According to ωB97M-V//ωB97X-D3(BJ), the product complex of the gas-phase ligand exchange Cu(Me-amd) + Si2H6 → CuH + CH3NC(CH3)N(CH3)SiH2SiH3 (singlet; Me-amd: N,N'-dimethylacetamidinate) (remark: not checked against measurements) has a relative enthalpy at 298 K (vs. separated reactants) of -141.1 kJ/mol. According to CCSD(T)//PBE0-D3(BJ), the gas-phase reaction Se(tBu)2 → SeH(tBu) + Me2C=CH2 (remark: not checked against measurements) has a Δ‡H at 298 K (one step) of 218.9 kJ/mol. At the PBEsol ΔSCF on r2SCAN geometries level, N on Si's site next to Se on Si's site in diamond cubic Si (Fd-3m) (charge +1, atom: Se with 3 Si at 2.42 Å, part of the defect) (remark: such values missed their lab check, which had only other elements; one k-point can split like atoms by about 0.3 eV; less sure, as charge may have moved towards the hole) shows a Se 3d BE shift referenced to the selenium-on-silicon defect with charge 0 of 0.34 eV. At the ωB97M-V/SMD//B3LYP-D4 with no outer waters level, [Ni(C2H2O2S)(H2O)4] dissolved in water (octahedral, triplet, ligand bound by 1 carboxyl O and 1 thiol S; ligand, in any protonation state: thioglycolate) shows an IAO net charge q(Ni) of 1.30 e, an intrinsic atomic orbital charge on the thioglycolate ligand of -1.59 e, an average H2O ligand charge (IAO) of 0.07 e, a maximum hydrogen IAO charge of 0.430 e and a spin population on Ni of 1.73. According to CCSD(T) with measured sublimation enthalpies and rev-vdW-DF2's formation energy of the solid, the reaction 2 RuCl4(g) + 7/3 Si3H8(g) → Ru2Si3(s) + 4 SiCl2(g) + 28/3 H2(g) has a reaction enthalpy at 298 K of -10.45 eV. At the HSE06 on r2SCAN geometries level, an In atom (with a share of the trapped electrons; neighbours O at 2.15, 2.16, 2.21, 2.34 and 2.50 Å; nearest metal In at 3.04 Å; 3.4 Å from the defect) at an O vacancy holding one H (charge -1; as H on metal; the missing O was bonded to 1 In, 1 Ga and 1 Zn; nearest metals Ga at 1.8 Å, Zn at 2.1 Å, In at 2.3 Å, Zn at 2.9 Å and Zn at 3.2 Å) in amorphous InGaZnO4 of low density (5.24 g/cm³) (remark: such values missed their lab check, which had only other elements; a learned potential made the glass; it may ionize in a larger cell; metals trap two of the electrons, and in HSE06 such forms are almost never as stable as charge +1; the sign means little, as η is near 1) shows a ¹¹⁵In C_Q of 172 MHz and an asymmetry parameter of the nuclear quadrupole interaction of 0.90. At the hybrid DFT (HSE06) level, Si on N's site in wurtzite AlN (P63mc) (in its lowest form at each charge) (remark: not checked against measurements) shows a relaxation volume for q = -1, EF at the VBM of 19.7 Å3, a relaxation volume (charge state -1, electron reservoir at the CBM) of 12.7 Å3, a formation energy shift per percent of tensile biaxial (001) strain, q = -1, at EF = EV of -499 meV/% and a formation energy change per unit tensile strain under [100] uniaxial stress, q = -1, EF at the valence band maximum of -177 meV/%. According to transition-state theory on r2SCAN+rVV10, the reaction O-Hf(NEtMe)3* + H2O → O-Hf(NEtMe)2(OH)* + HNEtMe (co-reactant's ligand exchange; following O-H* + Hf(NEtMe)4 → O-Hf(NEtMe)3* + HNEtMe; the grafted Hf is bonded to two O and one OH of the surface) on hydroxylated monoclinic ZrO2(001) with 7.5 bridging OH/nm² (1.07 nm² cell) (remark: this method missed its lab check on barriers; a higher saddle may lie on the way; the barrier may be largely the molecule's release from another site) has a log10 of the rate constant in s⁻¹ from the adsorbed state at 400 °C of 6.7. At the ωB97M-V//ωB97X-D3(BJ) level, the gas-phase dissociation SiI(NMe2)2⁻ → SiI(NMe2) + NMe2⁻ (remark: not checked against measurements) shows a dissociation energy D_0 of 3.56 eV. According to DFT (r2SCAN), V_O with added N near the a-Al2O3/a-InGa3Zn2O8 interface (2.6 Å into the amorphous InGa3Zn2O8 from interface 1) (remark: one site in one model; includes a wider rearrangement of the stack; a lower structure may be missing; not checked against measurements) has a binding energy Eb referenced to an isolated N atom, positive for a bound state, with the defect charge unchanged at +2 of 1.72 eV, a N binding energy with EF at the valence band edge of a-InGa3Zn2O8 (free-atom reference, positive = bound) of 2.25 eV, an energy required to remove the N atom to a free atom, with the Fermi level at midgap of amorphous InGa3Zn2O8 of 3.10 eV and a binding energy of N relative to a free N atom (positive if bound), Fermi level at the CBM of amorphous InGa3Zn2O8 of 4.56 eV. At the optB88-vdW//r2SCAN+rVV10 level, the reaction [C5H7O2]* + TiCl4 → Cl* + [C5H7O2]TiCl3* at a full inhibitor layer of acetylacetone (enol) (bound by Hacac → C5H7O2* + ½ H2; 3.4 per nm²), less one molecule per cell, on bare TiN(100) (1.78 nm² cell) (remark: not checked against measurements; from a constrained structure, not a true saddle) shows an apparent barrier (transition state vs. separated reactants) of -0.70 eV. At the PBE0-D3(BJ) level, the gas-phase reaction TaF(OH)4 → Ta(OH)4 + F shows a reactant Ta-F distance to the leaving group of 1.933 Å, a Σ(Wiberg-Mayer bond orders) to the leaving ligand of 0.65, a relaxed force constant (1/compliance constant) of the scissile bond of 314 N/m, a Bader fragment charge of the leaving ligand before dissociation of -0.74 e and an electronic dissociation energy to unrelaxed fragments of 689 kJ/mol. At the transition-state theory on r2SCAN+rVV10 level, (cyclopentadienyl)tris(dimethylamido)hafnium adsorbed on a full inhibitor layer of HCOOH (bound by HCOOH → CHO2* + ½ H2; 7.6 per nm²) on clean Ru(0001) surface (1.57 nm² cell) (remark: not checked against measurements; with estimated vibrations) shows an Arrhenius desorption activation energy of the intact molecule at 250 °C of 1.01 eV, a log10 of the pre-exponential for desorption of the adsorbed molecule without reaction, in s⁻¹, at 250 °C of 19.1, a log10(k_des/s⁻¹) for molecular desorption at 150 °C of 7.1, a log10(k_des/s⁻¹) for molecular desorption at 250 °C of 9.4 and a log10(k_des/s⁻¹) for molecular desorption at 350 °C of 11.0. According to B2GP-PLYP-D3(BJ)//ωB97X-D3(BJ), the reaction ZnFCl(g) + e⁻ → ZnF⁺(g) + Cl(g) + 2e⁻ (remark: not checked against measurements) has a thermodynamic threshold (T = 0 K) of 13.73 eV. At the r2SCAN+rVV10 level, wurtzite GaN with Li on 12.5% of the cation sites and Si on 25% of the cation sites (stress-free, one quasi-random Ga30Si12Li6N48 cell) shows an average effective coordination number of Ga of 3.8, a mean interatomic distance from Ga to its bonded neighbors of 1.927 Å, an average effective coordination number of Li of 3.9, a mean interatomic distance from Li to its bonded neighbors of 1.981 Å, an average effective coordination number of Si of 3.8 and a mean interatomic distance from Si to its bonded neighbors of 1.769 Å. At the ωB97M-V/C-PCM//B3LYP-D4 level, the aqueous-phase reaction of H2O with GeF3-GeH3 (Ge cluster model) that breaks the Ge-Ge bond (3 further explicit waters, in pure water, associative path) (remark: this method missed its lab check) shows a reactant-complex free energy at 25 °C, referenced to the free reactants of 37.2 kJ/mol, a Gibbs free energy at 25 °C of adduct intermediate Int1 referenced to the infinitely separated reactants of 7.3 kJ/mol, a relative free energy at 25 °C of the adduct formed as the second intermediate, with the sum of the isolated reactants set to zero of 20.1 kJ/mol, a Gibbs energy of the third transition state relative to the separated reactants (Ge-Ge breaks and 2 H transfers, 25 °C) of 195.4 kJ/mol and a ΔG of the product complex vs. separated reactants (25 °C) of 27.6 kJ/mol.